Simulation summary

At the MACE-MPA-0 (machine-learned potential) level, Sc4CoAu2Ga (R-3m) shows a formation energy of -0.6 eV/atom.
At the r²SCAN level, CaMgSn2Al (I-4m2) (lattice fixed to that of CaMgGa2Al) shows a D(E) averaged from about 0.2 eV below to about 0.2 eV above E_F of 0.373 states/eV per atom.
At the WC level, Ag2CuNTe4 (I-42m) shows a D(E) averaged from about 0.4 eV below to about 0.4 eV above E_F of 0.639 states/eV per atom.
At the r2SCAN-L level, HgScAu (P-62m) (remark: doubtful: it includes the strain energy of another functional's geometry) shows a formation energy of -0.4 eV/atom.
At the r²SCAN level, Pb2HgSTeSe (Cm) shows a formation energy of -0.4 eV/atom.
According to vdW-DF2, VNi5As (P4/mmm) has a net magnetic moment μ of 0.1 Bohr magnetons per atom.
At the LDA level, Ba2ZrPbO6 (P4/mmm) shows an electron effective mass m* of 0.21 mₑ.
At the AK13 level, C5As4 (R3c) (pressurized to 4 GPa) shows a calculated band gap of 0.0 eV.
According to HISS, MoP2 (Cmc21) (at 9 GPa) has a D(E) averaged from about 0.2 eV below to about 0.2 eV above E_F of 0.105 states/eV per atom.
According to MACE-MPA-0 (machine-learned potential), FeCo2Pt (P4/mmm) has a formation energy of -0.1 eV/atom.
At the r²SCAN level, Ag2Te2Se (C2/m) (-3% biaxial strain in the (001) plane) shows a volume per atom of 26 Å3/atom.
According to BLYP+D3(BJ), Rb2NaP (P6_3/mmc) has a lowest ω_opt(Γ) (< 0 if imaginary) of 54.61 cm⁻¹.
At the MS0 level, Mg2LuBiO6 (R3) shows a volume per atom of 12 Å3/atom.
According to GGA-PBEsol, CdTl4P4Se (R3m) (uniaxial [1-100] strain of +1.2%) has a strain energy per atom of 0.725 meV per atom and a uniaxial normal stress (compression negative) of 0.769 GPa.
According to HSE06, AgPdAu2In (P3m1) (lattice fixed to that of CoPdAu2In) has a calculated band gap of 0.0 eV.
At the LDA level, Sc2MgGeO5 (P3m1) shows a calculated band gap of 2.2 eV.